Simulation summary

[r²SCAN+rVV10] amorphous BN with sp² bonding, one NH3 molecule, at the transition state in the bottleneck of one simulation cell, within a ring of 9 B and 9 N, centered 2.48 Å from the nearest atom of the unperturbed glass, shortest contact H···N 1.96 Å (remark: the glass is a bond-switching model; for the intact gas, which may also react with the glass; the barrier is only a lower bound for its path; one of the path's saddles is unconfirmed, so the barrier may be too low; a lower path may be missing): highest harmonic frequency from the guest-only partial Hessian = 3570 cm-1, 2nd highest guest harmonic frequency in the frozen-host approximation = 3540 cm-1, 3rd highest harmonic vibrational wavenumber of the guest in the rigid glass = 3410 cm-1, 4th highest harmonic frequency from the guest-only partial Hessian = 1640 cm-1, 5th highest harmonic frequency from the guest-only partial Hessian = 1630 cm-1, 6th highest harmonic frequency from the guest-only partial Hessian = 1060 cm-1
[r²SCAN+rVV10] FSG (SiOF) with 7 at.% F (modeled as Si36F8O68), one Ne atom, solute at rest in its lowest-energy site in one amorphous cell, centred 3.12 Å from the nearest atom of the solute-free host, minimum solute–host separation r(Ne–F) = 3.14 Å (remark: the glass is a bond-switching model): highest harmonic frequency from the guest-only partial Hessian = 60 cm-1, 2nd highest guest harmonic frequency in the frozen-host approximation = 50 cm-1, 3rd highest harmonic vibrational wavenumber of the guest in the rigid glass = 30 cm-1
[r²SCAN+rVV10] amorphous Si4O5N2, one CO2 molecule, at one cell's lowest site, centred 2.55 Å from the nearest atom of the undisturbed glass, closest contact C to O 2.62 Å, at rest (remark: a learned potential made the glass; for the intact gas, which may also react with the glass): 7th highest harmonic frequency from the guest-only partial Hessian = 170 cm-1, 8th highest harmonic frequency from the guest-only partial Hessian = 150 cm-1, 9th highest harmonic frequency from the guest-only partial Hessian = 80 cm-1
[r²SCAN+rVV10] HfSiO4 (amorphous), one H2 molecule, at the transition state in one cell's bottleneck window, ringed by 2 hafnium, 4 silicon and 6 oxygen atoms, centered 1.89 Å from the nearest atom of the unperturbed matrix, closest approach 2.26 Å between hydrogen and oxygen (remark: a learned potential made the glass): highest harmonic frequency from the guest-only partial Hessian = 4470 cm-1, 2nd highest guest harmonic frequency in the frozen-host approximation = 890 cm-1, 3rd highest harmonic vibrational wavenumber of the guest in the rigid glass = 540 cm-1, 4th highest harmonic frequency from the guest-only partial Hessian = 410 cm-1, 5th highest harmonic frequency from the guest-only partial Hessian = 380 cm-1
[r²SCAN+rVV10] a-SiOCN containing 11 at.% H (Si40O40N18C10H14 cell), one Xe atom, at one cell's bottleneck, in a ring of 9 Si, 2 C, 4 N and 3 O atoms, centred 1.67 Å from the nearest atom of the undisturbed glass, closest contact Xe to H 2.48 Å, at the transition state (remark: the glass is a bond-switching model): highest harmonic frequency from the guest-only partial Hessian = 160 cm-1, 2nd highest guest harmonic frequency in the frozen-host approximation = 100 cm-1
[r²SCAN+rVV10] amorphous SiCN:H dielectric whose H atomic fraction is 21% (represented by Si46N32C26H28), one HCl molecule, solute at rest in its lowest-energy site in one amorphous cell, centred 2.68 Å from the nearest atom of the solute-free host, minimum solute–host separation r(H–N) = 1.68 Å (remark: the glass is a bond-switching model; for the intact gas, which may also react with the glass): highest harmonic frequency from the guest-only partial Hessian = 1860 cm-1, 2nd highest guest harmonic frequency in the frozen-host approximation = 810 cm-1, 3rd highest harmonic vibrational wavenumber of the guest in the rigid glass = 750 cm-1, 4th highest harmonic frequency from the guest-only partial Hessian = 150 cm-1, 5th highest harmonic frequency from the guest-only partial Hessian = 100 cm-1, 6th highest harmonic frequency from the guest-only partial Hessian = 40 cm-1
[r²SCAN+rVV10] a-SiC:H (42 at.% H, Si40C44H60), one H2O molecule, lowest-energy interstitial site of one cell, centre 2.94 Å from the nearest pristine host atom, shortest nonbonded contact H···H 2.05 Å, static configuration (remark: the glass is a bond-switching model): 7th highest harmonic frequency from the guest-only partial Hessian = 70 cm-1, 8th highest harmonic frequency from the guest-only partial Hessian = 50 cm-1
[r²SCAN+rVV10] OSG (SiCOH) with two methyl groups per three Si atoms (modeled as Si27C18O45H54), one Kr atom, solute at rest in its lowest-energy site in one amorphous cell, centred 2.87 Å from the nearest atom of the solute-free host, minimum solute–host separation r(Kr–H) = 2.97 Å (remark: the glass is a bond-switching model): highest harmonic frequency from the guest-only partial Hessian = 50 cm-1, 2nd highest guest harmonic frequency in the frozen-host approximation = 40 cm-1, 3rd highest harmonic vibrational wavenumber of the guest in the rigid glass = 20 cm-1
[r²SCAN+rVV10] amorphous SiCN:H dielectric whose H atomic fraction is 39% (represented by Si36N22C28H54), one H2O molecule, lowest-energy interstitial site of one cell, centre 2.08 Å from the nearest pristine host atom, shortest nonbonded contact H···H 1.69 Å, static configuration (remark: the glass is a bond-switching model; for the intact gas, which may also react with the glass): 7th highest harmonic frequency from the guest-only partial Hessian = 140 cm-1, 8th highest harmonic frequency from the guest-only partial Hessian = 120 cm-1, 9th highest harmonic frequency from the guest-only partial Hessian = 70 cm-1
[r²SCAN+rVV10] BSG oxide with a 4:15 B-to-Si atomic ratio (simulation cell Si30B8O72), one Ar atom, at the transition state in one cell's bottleneck window, ringed by 6 silicon, 2 boron and 8 oxygen atoms, centered 2.02 Å from the nearest atom of the unperturbed matrix, closest approach 2.57 Å between argon and oxygen (remark: the glass is a bond-switching model): highest harmonic frequency from the guest-only partial Hessian = 260 cm-1, 2nd highest guest harmonic frequency in the frozen-host approximation = 140 cm-1
[r²SCAN+rVV10] BPSG dielectric containing three boron and two phosphorus atoms per 14 silicon atoms (represented by Si28B6P4O75), one Xe atom, at the top of the barrier in one periodic cell's bottleneck, closest contact 2.83 Å between Xe of the gas and O of the glass, opening centred 1.57 Å from the nearest atom of the undisturbed structure (remark: the glass is a bond-switching model; a lower path may be missing): highest harmonic frequency from the guest-only partial Hessian = 150 cm-1, 2nd highest guest harmonic frequency in the frozen-host approximation = 90 cm-1
[r²SCAN+rVV10] ordinary-density a-SiO2 constructed with a bond-switching algorithm, one CH4 molecule, at the transition state in the bottleneck of one simulation cell, within a ring of 7 Si and 7 O, centered 2.23 Å from the nearest atom of the unperturbed glass, shortest contact H···O 1.95 Å (remark: the glass is a bond-switching model): 7th highest harmonic frequency from the guest-only partial Hessian = 1370 cm-1, 8th highest harmonic frequency from the guest-only partial Hessian = 1350 cm-1, 9th highest harmonic frequency from the guest-only partial Hessian = 1320 cm-1, 10th highest harmonic frequency from the guest-only partial Hessian = 550 cm-1, 11th highest harmonic frequency from the guest-only partial Hessian = 400 cm-1, 12th highest harmonic frequency from the guest-only partial Hessian = 350 cm-1
[r²SCAN+rVV10] carbon-doped oxide (SiCOH) with one CH3 for every three Si (amorphous Si30C10O55H30 model), one H2O molecule, at the transition state in the bottleneck of one simulation cell, within a ring of 10 Si and 10 O, centered 2.58 Å from the nearest atom of the unperturbed glass, shortest contact H···O 1.86 Å (remark: the glass is a bond-switching model): highest harmonic frequency from the guest-only partial Hessian = 3840 cm-1, 2nd highest guest harmonic frequency in the frozen-host approximation = 3760 cm-1, 3rd highest harmonic vibrational wavenumber of the guest in the rigid glass = 1570 cm-1, 4th highest harmonic frequency from the guest-only partial Hessian = 530 cm-1, 5th highest harmonic frequency from the guest-only partial Hessian = 460 cm-1, 6th highest harmonic frequency from the guest-only partial Hessian = 380 cm-1
[r²SCAN+rVV10] amorphous silicon nitride with 20 at.% incorporated H (SiN:H, simulated as Si44N62H26), one NO molecule, solute at rest in its lowest-energy site in one amorphous cell, centred 2.8 Å from the nearest atom of the solute-free host, minimum solute–host separation r(N–H) = 2.39 Å (remark: the glass is a bond-switching model; the search can miss sites where the gas takes an electron or reacts): highest harmonic frequency from the guest-only partial Hessian = 1930 cm-1, 2nd highest guest harmonic frequency in the frozen-host approximation = 180 cm-1, 3rd highest harmonic vibrational wavenumber of the guest in the rigid glass = 110 cm-1, 4th highest harmonic frequency from the guest-only partial Hessian = 90 cm-1, 5th highest harmonic frequency from the guest-only partial Hessian = 50 cm-1
[r²SCAN+rVV10] a-C:H with a hydrogen content of 36 at.% (simulation cell C96H54), one Ne atom, at the top of the barrier in one periodic cell's bottleneck, closest contact 1.85 Å between Ne of the gas and H of the glass, opening centred 1.65 Å from the nearest atom of the undisturbed structure (remark: the glass is a bond-switching model): highest harmonic frequency from the guest-only partial Hessian = 300 cm-1, 2nd highest guest harmonic frequency in the frozen-host approximation = 250 cm-1
[r²SCAN+rVV10] TiO2 (amorphous), one Ne atom, at the transition state in the bottleneck of one simulation cell, within a ring of 7 Ti and 7 O, centered 1.62 Å from the nearest atom of the unperturbed glass, shortest contact Ne···O 2.18 Å (remark: a learned potential made the glass; bonds of the glass change; the barrier is only a lower bound for its path): highest harmonic frequency from the guest-only partial Hessian = 400 cm-1, 2nd highest guest harmonic frequency in the frozen-host approximation = 250 cm-1
[r²SCAN+rVV10] silicon oxycarbide (amorphous, 9 at% C, 0 at% H, model formula Si42C10O64), one H2 molecule, solute at rest in its lowest-energy site in one amorphous cell, centred 2.94 Å from the nearest atom of the solute-free host, minimum solute–host separation r(H–O) = 2.59 Å (remark: the glass is a bond-switching model): highest harmonic frequency from the guest-only partial Hessian = 4340 cm-1, 2nd highest guest harmonic frequency in the frozen-host approximation = 330 cm-1, 3rd highest harmonic vibrational wavenumber of the guest in the rigid glass = 230 cm-1, 4th highest harmonic frequency from the guest-only partial Hessian = 190 cm-1, 5th highest harmonic frequency from the guest-only partial Hessian = 130 cm-1
[r²SCAN+rVV10] a-SiBCN containing 8 at.% H (Si28B24N54C8H10 cell), one CO2 molecule, solute at rest in its lowest-energy site in one amorphous cell, centred 2.78 Å from the nearest atom of the solute-free host, minimum solute–host separation r(O–H) = 2.41 Å (remark: the glass is a bond-switching model; for the intact gas, which may also react with the glass): 7th highest harmonic frequency from the guest-only partial Hessian = 50 cm-1, 8th highest harmonic frequency from the guest-only partial Hessian = 30 cm-1
[r²SCAN+rVV10] low-k organosilicate glass (SiCOH) with a 1:1 CH3:Si ratio (Si22C22O33H66 supercell), one N2 molecule, solute at rest in its lowest-energy site in one amorphous cell, centred 2.16 Å from the nearest atom of the solute-free host, minimum solute–host separation r(N–H) = 2.58 Å (remark: the glass is a bond-switching model): highest harmonic frequency from the guest-only partial Hessian = 2490 cm-1, 2nd highest guest harmonic frequency in the frozen-host approximation = 110 cm-1, 3rd highest harmonic vibrational wavenumber of the guest in the rigid glass = 100 cm-1, 4th highest harmonic frequency from the guest-only partial Hessian = 90 cm-1, 5th highest harmonic frequency from the guest-only partial Hessian = 70 cm-1, 6th highest harmonic frequency from the guest-only partial Hessian = 50 cm-1
[r²SCAN+rVV10] amorphous Al2SiO5, one He atom, at one cell's lowest site, centred 2.55 Å from the nearest atom of the undisturbed glass, closest contact He to O 2.58 Å, at rest (remark: a learned potential made the glass): highest harmonic frequency from the guest-only partial Hessian = 290 cm-1, 2nd highest guest harmonic frequency in the frozen-host approximation = 210 cm-1, 3rd highest harmonic vibrational wavenumber of the guest in the rigid glass = 150 cm-1
[r²SCAN+rVV10] GeS2 (amorphous), one He atom, at the transition state in the bottleneck of one simulation cell, within a ring of 9 Ge and 9 S, centered 2.38 Å from the nearest atom of the unperturbed glass, shortest contact He···S 2.76 Å (remark: a learned potential made the glass): highest harmonic frequency from the guest-only partial Hessian = 380 cm-1, 2nd highest guest harmonic frequency in the frozen-host approximation = 120 cm-1
[r²SCAN+rVV10] P-doped silica glass (PSG, atomic P/Si = 1/8, Si32P4O74 supercell), one Ar atom, solute at rest in its lowest-energy site in one amorphous cell, centred 3.13 Å from the nearest atom of the solute-free host, minimum solute–host separation r(Ar–O) = 3.17 Å (remark: the glass is a bond-switching model): highest harmonic frequency from the guest-only partial Hessian = 80 cm-1, 2nd highest guest harmonic frequency in the frozen-host approximation = 70 cm-1, 3rd highest harmonic vibrational wavenumber of the guest in the rigid glass = 30 cm-1
[r²SCAN+rVV10] a-SiOₓ (x = 1.5, Si44O66 model), one H2O molecule, at the transition state in the bottleneck of one simulation cell, within a ring of 6 Si and 6 O, centered 2.13 Å from the nearest atom of the unperturbed glass, shortest contact H···O 1.79 Å (remark: the glass is a bond-switching model): 7th highest harmonic frequency from the guest-only partial Hessian = 340 cm-1, 8th highest harmonic frequency from the guest-only partial Hessian = 310 cm-1
[r²SCAN+rVV10] AlN (amorphous), one H2O molecule, solute at rest in its lowest-energy site in one amorphous cell, centred 2.48 Å from the nearest atom of the solute-free host, minimum solute–host separation r(H–N) = 1.62 Å (remark: a learned potential made the glass; bonds of the glass change; for the intact gas, which may also react with the glass): 7th highest harmonic frequency from the guest-only partial Hessian = 460 cm-1, 8th highest harmonic frequency from the guest-only partial Hessian = 320 cm-1, 9th highest harmonic frequency from the guest-only partial Hessian = 260 cm-1
[r²SCAN+rVV10] OSG (SiCOH) with a Si-CH2-Si to Si-O-Si ratio of 1:3 (Si32C16O48H32 cell), one CO molecule, solute at rest in its lowest-energy site in one amorphous cell, centred 2.88 Å from the nearest atom of the solute-free host, minimum solute–host separation r(O–H) = 2.58 Å (remark: the glass is a bond-switching model): highest harmonic frequency from the guest-only partial Hessian = 2190 cm-1, 2nd highest guest harmonic frequency in the frozen-host approximation = 110 cm-1, 3rd highest harmonic vibrational wavenumber of the guest in the rigid glass = 90 cm-1, 4th highest harmonic frequency from the guest-only partial Hessian = 80 cm-1, 5th highest harmonic frequency from the guest-only partial Hessian = 50 cm-1
[r²SCAN+rVV10] hydrogenated amorphous silicon (a-Si:H) containing 10% hydrogen (H12Si108 supercell), one CO2 molecule, solute at rest in its lowest-energy site in one amorphous cell, centred 2.36 Å from the nearest atom of the solute-free host, minimum solute–host separation r(O–H) = 2.32 Å (remark: a learned potential made the glass; for the intact gas, which may also react with the glass): 7th highest harmonic frequency from the guest-only partial Hessian = 90 cm-1, 8th highest harmonic frequency from the guest-only partial Hessian = 70 cm-1, 9th highest harmonic frequency from the guest-only partial Hessian = 50 cm-1
[r²SCAN+rVV10] Si2N2O (amorphous), one H2O molecule, at the transition state in one cell's bottleneck window, ringed by 6 silicon, 3 nitrogen and 3 oxygen atoms, centered 1.4 Å from the nearest atom of the unperturbed matrix, closest approach 1.47 Å between hydrogen and oxygen (remark: a learned potential made the glass; for the intact gas, which may also react with the glass): 7th highest harmonic frequency from the guest-only partial Hessian = 640 cm-1, 8th highest harmonic frequency from the guest-only partial Hessian = 390 cm-1
[r²SCAN+rVV10] Al2O3 (amorphous), one H2O molecule, solute at rest in its lowest-energy site in one amorphous cell, centred 1.75 Å from the nearest atom of the solute-free host, minimum solute–host separation r(H–O) = 1.36 Å (remark: a learned potential made the glass; bonds of the glass change; for the intact gas, which may also react with the glass): highest harmonic frequency from the guest-only partial Hessian = 2410 cm-1, 2nd highest guest harmonic frequency in the frozen-host approximation = 1970 cm-1, 3rd highest harmonic vibrational wavenumber of the guest in the rigid glass = 1620 cm-1, 4th highest harmonic frequency from the guest-only partial Hessian = 1300 cm-1, 5th highest harmonic frequency from the guest-only partial Hessian = 1110 cm-1, 6th highest harmonic frequency from the guest-only partial Hessian = 1020 cm-1
[r²SCAN+rVV10] a-SiO2 with OH:Si = 1:6 (Si36O75H6 cell), one Ne atom, solute at rest in its lowest-energy site in one amorphous cell, centred 3.15 Å from the nearest atom of the solute-free host, minimum solute–host separation r(Ne–O) = 3.15 Å (remark: the glass is a bond-switching model): highest harmonic frequency from the guest-only partial Hessian = 60 cm-1, 2nd highest guest harmonic frequency in the frozen-host approximation = 60 cm-1, 3rd highest harmonic vibrational wavenumber of the guest in the rigid glass = 30 cm-1
[r²SCAN+rVV10] Ta2O5 (amorphous), one H2O molecule, solute at rest in its lowest-energy site in one amorphous cell, centred 2.3 Å from the nearest atom of the solute-free host, minimum solute–host separation r(H–O) = 1.75 Å (remark: a learned potential made the glass; for the intact gas, which may also react with the glass): highest harmonic frequency from the guest-only partial Hessian = 3390 cm-1, 2nd highest guest harmonic frequency in the frozen-host approximation = 3280 cm-1, 3rd highest harmonic vibrational wavenumber of the guest in the rigid glass = 1580 cm-1, 4th highest harmonic frequency from the guest-only partial Hessian = 880 cm-1, 5th highest harmonic frequency from the guest-only partial Hessian = 730 cm-1, 6th highest harmonic frequency from the guest-only partial Hessian = 560 cm-1
[r²SCAN+rVV10] ZrO2 (amorphous), one H2O molecule, solute at rest in its lowest-energy site in one amorphous cell, centred 2.34 Å from the nearest atom of the solute-free host, minimum solute–host separation r(H–O) = 1.57 Å (remark: a learned potential made the glass; for the intact gas, which may also react with the glass): highest harmonic frequency from the guest-only partial Hessian = 3670 cm-1, 2nd highest guest harmonic frequency in the frozen-host approximation = 2670 cm-1, 3rd highest harmonic vibrational wavenumber of the guest in the rigid glass = 1590 cm-1, 4th highest harmonic frequency from the guest-only partial Hessian = 1090 cm-1, 5th highest harmonic frequency from the guest-only partial Hessian = 680 cm-1, 6th highest harmonic frequency from the guest-only partial Hessian = 520 cm-1